DFT results

[LDA] Sc3ZnGa3Ge2 (P-62m), (10-10) facet, thickness t = 11.8 Å (remark: doubtful: it includes the strain energy of another functional's geometry): surface energy = 1.21 J/m²
[PBEsol] YNiZnSi2 (I-4m2), neutral Ni vacancy, 25-atom simulation cell, with respect to the elemental phases: defect formation energy = 2.00 eV
[HSE03] YNiGe2 (Cmcm), (100) surface, 6.1 Å film (remark: doubtful: it includes the strain energy of another functional's geometry): surface energy = 1.41 J/m²
[SOGGA] Eu2Se3S (Imm2) (remark: doubtful: it includes the strain energy of another functional's geometry): energy of mixing from EuSe2 and EuS2 in the Immm structure = 21.88 meV/atom
[LDA] SrAg5In, (100)-oriented slab, roughly 7 angstroms thick: work function = 4.32 eV
[r2SCAN] hexagonal InGaO3 (P6_3/mmc), Ga-site Sc, 1-in-6 replacement: computed widest gap near the Fermi level = 2.453 eV, computed gap between filled and empty levels = 2.453 eV [expt.: undoped InGaO3 (β-Ga2O3 type, C2/m): band gap 3.3 eV (approximate)]
[LDA] 1T-niobium ditelluride (P-3m1), Nb-site Pb, doped with 25% lead: density of states within about 0.4 eV of the Fermi level = 0.542 states/eV per atom
[N12] Y3CuAl3 (P-1): density of states within about 0.4 eV of the Fermi level = 0.865 states/eV per atom
[PBEsol] In3AlGa2P6 (Cm): energy of formation = -0.32 eV per atom
[SG4] ordered CuIn0.5Ga0.5SeTe (C2), (100) facet, thickness t = 14.7 Å: ionization potential = 4.61 eV
[r2SCAN+rVV10] Ru5Ir6Co (Immm), (001) facet, thickness t = 5.7 Å (remark: doubtful: it includes the strain energy of another functional's geometry): surface energy = 3.72 J/m²
[LDA] YHfNi2Al4 (Amm2), neutral Al-on-Hf antisite defect, 32-atom simulation cell, with respect to the elemental phases (remark: doubtful: it includes the strain energy of another functional's geometry): defect formation energy = 1.11 eV
[PBEsol] gold (I4/mmm): density of states within about 0.4 eV of the Fermi level = 0.279 states/eV per atom
[optPBE-vdW] ordered Ga0.75Al0.25P0.75Sb0.25 (P3m1), Al-site Zn (next to 3 P and 1 Sb), 1-in-6 replacement (remark: doubtful: it includes the strain energy of another functional's geometry): substitution energy = 0.32 eV
[rVV10] Ti2PdS6 (P-1), atomically thin sheet, 2L: electron affinity = 5.43 eV
[SevenNet-l3i5 (machine-learned potential)] 1T-titanium disulfide, S-site Si, 1-in-18 replacement (remark: doubtful: it includes the strain energy of another functional's geometry): substitution energy = 2.61 eV
[r2SCAN] Hf2Zr3CrN6 (P-3m1): density of states within about 0.4 eV of the Fermi level = 0.279 states/eV per atom, spin polarisation near the Fermi level = -15.06 %, largest spin moment on one atom = 2.177 μB
[PET-OMat-S (machine-learned potential)] Y2CuAl3 (P3m1), (11-20) facet, thickness t = 4.4 Å: surface energy = 1.23 J/m²
[HSE06] CaBi2ZrO6 (R3), neutral interstitial Ca, simulation box of 30 atoms: largest shift of a host atom = 1.359 Å
[CHGNet 0.3.0 (machine-learned potential)] CoV (P63/mmc): volume = 12.0 Å³ per atom
[rev-vdW-DF2] MoVSe4 (Pm), atomically thin sheet, thickness 1 layer: energy of formation = -0.60 eV per atom
[revTPSS] CaMgLaPt2 (F222): density of states within about 0.4 eV of the Fermi level = 0.544 states/eV per atom
[SCAN] Pb2SnS3 (Imm2), (100) facet, thickness t = 8.3 Å: ionization potential = 4.75 eV
[PBEsol+SOC] SnSb2Te4 (R-3m), Sn-site Mn, 1-in-4 replacement: net spin moment of the cell = 4.986 μB, largest spin moment on one atom = 4.150 μB, largest orbital moment on one atom, in size = 0.034 μB